DFT results

With r2SCAN+rVV10, we obtain for AlB2-type ThNi2 (0001) grown on hexagonal Hf5Ge3 (0001) a work of separation (WoS) of 4.80 J/m², a minimum atom–atom distance between film and substrate of 2.32 Å and a junction contact potential of 1.53 eV.

With HSE06+SOC, we obtain for a Ge/Mg0.4375Zn0.5625Se heterostructure, strained to Ge (110) (remark: this method failed a lab check: barrier for electrons) a conduction-band offset (Mg0.4375Zn0.5625Se minus Ge) of 0.157 eV.

Calculations on cubic LaAlO3 (110) grown on cubic antiperovskite Ca3PN (110) with r2SCAN+rVV10 yield a work of separation (WoS) of 1.22 J/m², a minimum atom–atom distance between film and substrate of 2.17 Å and an interface dipole potential step ΔV of 1.57 eV.

With r2SCAN+rVV10, we obtain for orthorhombic Ta3S2 (010) grown on body-centered cubic Mo (110) a work of separation (WoS) of 2.00 J/m², a minimum atom–atom distance between film and substrate of 2.34 Å and a junction contact potential of 0.229 eV.

Calculations on Pm-3m FeRh(100) on Pm-3m KMnF3(100) with r2SCAN+rVV10 with HSE06 band edges (remark: this method failed a lab check: a barrier's change between two metals on one substrate) yield a Schottky barrier height for electrons of 2.55 eV and a Schottky barrier height for holes of 2.53 eV.

Calculations on rhombohedral B (10-11) grown on cubic BN (111)A, lattice match 4 with r2SCAN+rVV10 yield a work of separation (WoS) of 4.99 J/m², a minimum atom–atom distance between film and substrate of 1.43 Å and an interface dipole potential step ΔV of -1.86 eV.

With r2SCAN+rVV10 with HSE06 band edges, we obtain for cubic ZrOS (110) covered by mullite-type Bi2Al4O9 (100) a valence-band offset (Bi2Al4O9 minus ZrOS) of 0.108 eV and a conduction-band offset (Bi2Al4O9 minus ZrOS) of 0.485 eV.

With r2SCAN with HSE06 band edges, we obtain for the LaSi/AlP (110) interface (remark: this method failed a lab check: a barrier's change between two contacts on one III–V crystal; this method failed a lab check: a barrier's change between two nitrides or other such compounds on Si or Ge) a Schottky barrier height for electrons of 0.649 eV and a Schottky barrier height for holes of 1.61 eV.

With r2SCAN+rVV10, we obtain for face-centered cubic Ag (111) grown on wurtzite-stannite Cu2HgSiSe4 (010) (remark: this method failed a lab check: work of separation) a work of separation (WoS) of 0.840 J/m².

Calculations on cubic LaZn (111) grown on zircon-type CaCrO4 (110) with r2SCAN+rVV10 yield a minimum atom–atom distance between film and substrate of 2.12 Å and an interface dipole potential step ΔV of -2.68 eV.

Calculations on cubic CaF2 (111) grown on 4H-CdBr2 (0001) [4H polytype] with r2SCAN+rVV10 yield a work of separation (WoS) of 0.272 J/m², a minimum atom–atom distance between film and substrate of 3.29 Å and an interface dipole potential step ΔV of 0.300 eV.

Calculations on the In/Cd2SeTe (110) interface with r2SCAN with HSE06 band edges (remark: this method failed a lab check: a barrier's change between two contacts on one III–V crystal; this method failed a lab check: a barrier's change between two nitrides or other such compounds on Si or Ge) yield a Schottky barrier height for electrons of -0.104 eV and a Schottky barrier height for holes of 1.20 eV.

Calculations on bct In (101) grown on cubic FeNi3 (111) with r2SCAN+rVV10 yield a work of separation (WoS) of 2.56 J/m², a minimum atom–atom distance between film and substrate of 2.52 Å and a junction contact potential of -1.10 eV.

With r2SCAN+rVV10, we obtain for fcc Cu (111) grown on orthorhombic LaAsTe (101) a minimum atom–atom distance between film and substrate of 2.57 Å and an interface dipole potential step ΔV of 1.13 eV.

Calculations on Au (111) on top of fluorite-type BaF2 (110) with r2SCAN+rVV10 (remark: this method failed a lab check: a work of adhesion's change between two substrates) yield an interfacial cleavage energy of 0.400 J/m², an adhesion work (no more than twice the surface energy of the metal) of 0.397 J/m² and a Young contact angle θY of 133 deg.

With r2SCAN+rVV10, we obtain for P63/mmc CuAlO2(10-10) on Fd-3m Ge(100) a work of separation (WoS) of 0.684 J/m², a minimum atom–atom distance between film and substrate of 2.02 Å and an interface dipole potential step ΔV of -0.306 eV.

With dielectric-dependent PBE0, we obtain for the GaN–Al0.6Zn0.4O0.95N0.24 interface (remark: a learned potential made the glass) a calculated band gap of the dielectric of 4.61 eV.

Calculations on an Al0.8125In0.1875Sb/Ga0.125Al0.875Sb heterostructure, strained to InAs0.6875Sb0.3125 (001) with HSE06+SOC yield a conduction-band offset (Ga0.125Al0.875Sb minus Al0.8125In0.1875Sb) of -0.141 eV, a valence-band offset (Al0.8125In0.1875Sb minus Ga0.125Al0.875Sb) of 0.00176 eV, a calculated band gap of Al0.8125In0.1875Sb of 1.49 eV and a calculated band gap of Ga0.125Al0.875Sb of 1.35 eV.

Calculations on Pm-3m NbIr3(100) on I41/amd YSi2(001) with r2SCAN+rVV10 yield a work of separation (WoS) of 6.39 J/m², a minimum atom–atom distance between film and substrate of 2.36 Å and a junction contact potential of 0.590 eV.

Calculations on Fm-3m Fe3Si(100) on Fm-3m Cu(100) with r2SCAN+rVV10 yield a work of separation (WoS) of 3.23 J/m², a minimum atom–atom distance between film and substrate of 2.37 Å and a junction contact potential of -0.382 eV.

With r2SCAN+rVV10 with HSE06 band edges, we obtain for Ir (111) on top of scheelite-type HfGeO4 (001) a Schottky barrier height for electrons of 2.63 eV.

Calculations on cubic Ca3BiN (110) grown on antifluorite Na2Te (110) with r2SCAN+rVV10 yield a work of separation (WoS) of 0.583 J/m², a minimum atom–atom distance between film and substrate of 3.09 Å and an interface dipole potential step ΔV of -0.640 eV.

Calculations on P42/mnm TaO2(100) on Cmc21 Si2N2O(100), fit 2 with r2SCAN+rVV10 with HSE06 band edges (remark: this method failed a lab check: a barrier's change between two metals on one substrate) yield a Schottky barrier height for electrons of 3.42 eV and a Schottky barrier height for holes of 3.23 eV.

With r2SCAN+rVV10, we obtain for body-centered cubic Li (110) grown on monoclinic ZrTe3 (001) a work of separation (WoS) of 1.42 J/m², a minimum atom–atom distance between film and substrate of 2.78 Å and a junction contact potential of -1.79 eV.